Calculated properties

formula	symmetry	system	functional	remark	result
lutetium monosilicide	Cmcm	orientation-averaged, single crystal, diffuse surface scattering (p = 0)	RPBE + a Boltzmann size-effect model	not checked against measurements; its bulk resistivity comes from a calculation that missed its lab check	electrical resistivity as a 5 nm thin film at 295 K 63.8 μΩ-cm; electrical resistivity as a 10 nm thin film at 295 K 48.6 μΩ-cm; electrical resistivity as a 20 nm thin film at 295 K 40.5 μΩ-cm; electrical resistivity as a 50 nm thin film at 295 K 35.9 μΩ-cm
LiPt7	Fm-3m	(001) top surface, current along [110], single crystal with fully diffuse surfaces	r2SCAN + a Boltzmann size-effect model	not checked against measurements; its bulk resistivity comes from a calculation that missed its lab check	electrical resistivity as a 5 nm thin film at 295 K 16.6 μΩ-cm; electrical resistivity as a 10 nm thin film at 295 K 14.0 μΩ-cm; electrical resistivity as a 20 nm thin film at 295 K 12.5 μΩ-cm
titanium tin carbide MAX phase	P63/mmc	J ∥ [-12-10] on (10-11), single crystal, Fuchs-Sondheimer-type diffuse surfaces with p = 0	r2SCAN + a Boltzmann size-effect model	not checked against measurements; its bulk resistivity comes from a calculation that missed its lab check	electrical resistivity as a 5 nm thin film at 295 K 20.8 μΩ-cm; electrical resistivity as a 10 nm thin film at 295 K 16.1 μΩ-cm; electrical resistivity as a 20 nm thin film at 295 K 13.5 μΩ-cm
ordered PtCd0.5Zn0.5	P4/mmm	J ∥ [100] on (001), single crystal, Fuchs-Sondheimer-type diffuse surfaces with p = 0	r2SCAN + a Boltzmann size-effect model	not checked against measurements; its bulk resistivity comes from a calculation that missed its lab check	electrical resistivity as a 5 nm thin film at 295 K 19.6 μΩ-cm; electrical resistivity as a 10 nm thin film at 295 K 12.4 μΩ-cm; electrical resistivity as a 20 nm thin film at 295 K 8.25 μΩ-cm
Al4Ca	I4/mmm	J ∥ [100] on (001), single crystal, Fuchs-Sondheimer-type diffuse surfaces with p = 0	r2SCAN + a Boltzmann size-effect model	not checked against measurements; its bulk resistivity comes from a calculation that missed its lab check	electrical resistivity as a 5 nm thin film at 295 K 26.8 μΩ-cm; electrical resistivity as a 10 nm thin film at 295 K 22.4 μΩ-cm; electrical resistivity as a 20 nm thin film at 295 K 20.1 μΩ-cm
C15 Be2Cu	-	(110) single crystal, in-plane transport perpendicular to [1-10], fully diffuse surface scattering (p = 0)	r2SCAN + a Boltzmann size-effect model	not checked against measurements; its bulk resistivity comes from a calculation that missed its lab check	electrical resistivity as a 5 nm thin film at 295 K 16.7 μΩ-cm; electrical resistivity as a 10 nm thin film at 295 K 11.4 μΩ-cm; electrical resistivity as a 20 nm thin film at 295 K 8.23 μΩ-cm
Au2Be	I4/mmm	J ∥ [100] on (001), single crystal, Fuchs-Sondheimer-type diffuse surfaces with p = 0	r2SCAN + a Boltzmann size-effect model	not checked against measurements; its bulk resistivity comes from a calculation that missed its lab check	electrical resistivity as a 5 nm thin film at 295 K 15.4 μΩ-cm; electrical resistivity as a 10 nm thin film at 295 K 11.9 μΩ-cm; electrical resistivity as a 20 nm thin film at 295 K 9.96 μΩ-cm
AlZr2	I4/mcm	orientation-averaged, single crystal, diffuse surface scattering (p = 0)	RPBE + a Boltzmann size-effect model	not checked against measurements; its bulk resistivity comes from a calculation that missed its lab check	electrical resistivity as a 5 nm thin film at 295 K 65.3 μΩ-cm; electrical resistivity as a 10 nm thin film at 295 K 58.4 μΩ-cm; electrical resistivity as a 20 nm thin film at 295 K 55.2 μΩ-cm; electrical resistivity as a 50 nm thin film at 295 K 53.4 μΩ-cm
CuMgSn	F-43m	J ∥ [110] on (001), single crystal, Fuchs-Sondheimer-type diffuse surfaces with p = 0	r2SCAN + a Boltzmann size-effect model	not checked against measurements; its bulk resistivity comes from a calculation that missed its lab check	electrical resistivity as a 5 nm thin film at 295 K 15.5 μΩ-cm; electrical resistivity as a 10 nm thin film at 295 K 11.2 μΩ-cm; electrical resistivity as a 20 nm thin film at 295 K 8.57 μΩ-cm
RhTi2	I4/mmm	J ∥ [1-10] on (110), single crystal, Fuchs-Sondheimer-type diffuse surfaces with p = 0	r2SCAN + a Boltzmann size-effect model	not checked against measurements; its bulk resistivity comes from a calculation that missed its lab check	electrical resistivity as a 5 nm thin film at 295 K 13.8 μΩ-cm; electrical resistivity as a 10 nm thin film at 295 K 11.3 μΩ-cm; electrical resistivity as a 20 nm thin film at 295 K 9.85 μΩ-cm
Pt2Si	I4/mmm	averaged over orientations, single crystal with fully diffuse surfaces	r2SCAN + spin-orbit coupling + a Boltzmann size-effect model	not checked against measurements; its bulk resistivity comes from a calculation that missed its lab check	electrical resistivity as a 5 nm thin film at 295 K 18.5 μΩ-cm; electrical resistivity as a 10 nm thin film at 295 K 12.5 μΩ-cm; electrical resistivity as a 20 nm thin film at 295 K 9.07 μΩ-cm; electrical resistivity as a 50 nm thin film at 295 K 6.78 μΩ-cm
CrB-type vanadium monoboride	-	(001) single crystal, in-plane transport perpendicular to [100], fully diffuse surface scattering (p = 0)	r2SCAN + a Boltzmann size-effect model	not checked against measurements; its bulk resistivity comes from a calculation that missed its lab check	electrical resistivity as a 5 nm thin film at 295 K 20.0 μΩ-cm; electrical resistivity as a 10 nm thin film at 295 K 14.6 μΩ-cm; electrical resistivity as a 20 nm thin film at 295 K 11.6 μΩ-cm
B2 AgZn	-	(111) single crystal, in-plane transport perpendicular to [10-1], fully diffuse surface scattering (p = 0)	r2SCAN + a Boltzmann size-effect model	not checked against measurements; its bulk resistivity comes from a calculation that missed its lab check	electrical resistivity as a 5 nm thin film at 295 K 14.6 μΩ-cm; electrical resistivity as a 10 nm thin film at 295 K 10.0 μΩ-cm; electrical resistivity as a 20 nm thin film at 295 K 7.57 μΩ-cm
ScRh3	Pm-3m	averaged over orientations, single crystal with fully diffuse surfaces	RPBE + a Boltzmann size-effect model	not checked against measurements; its bulk resistivity comes from a calculation that missed its lab check	electrical resistivity as a 5 nm thin film at 295 K 24.2 μΩ-cm; electrical resistivity as a 10 nm thin film at 295 K 20.2 μΩ-cm; electrical resistivity as a 20 nm thin film at 295 K 18.1 μΩ-cm; electrical resistivity as a 50 nm thin film at 295 K 16.9 μΩ-cm
HfNi2Si2	I4/mmm	(101) top surface, current along [010], single crystal with fully diffuse surfaces	r2SCAN + a Boltzmann size-effect model	not checked against measurements; its bulk resistivity comes from a calculation that missed its lab check	electrical resistivity as a 5 nm thin film at 295 K 30.2 μΩ-cm; electrical resistivity as a 10 nm thin film at 295 K 22.5 μΩ-cm; electrical resistivity as a 20 nm thin film at 295 K 18.6 μΩ-cm
Co2Si2Zr	I4/mmm	(001) single crystal, in-plane transport perpendicular to [100], fully diffuse surface scattering (p = 0)	r2SCAN + a Boltzmann size-effect model	not checked against measurements; its bulk resistivity comes from a calculation that missed its lab check	electrical resistivity as a 5 nm thin film at 295 K 35.6 μΩ-cm; electrical resistivity as a 10 nm thin film at 295 K 27.4 μΩ-cm; electrical resistivity as a 20 nm thin film at 295 K 22.4 μΩ-cm